crystal	system	theory	remark	harmonic vibrational frequency of the O-H stretch [cm-1]	r(O–H) [Å]	Bader charge of H [e]
H interstitial in amorphous In-Hf-Zn-O (In:Hf:Zn = 3:1:2)	charge: +1, geometry: hydroxyl, O–Zn: 1.96 Å, O–Hf: 2.12 Å, H to next O: 1.76 Å	r2SCAN	a learned potential made the glass; this method's wavenumbers just missed their lab check	3290	0.986	0.61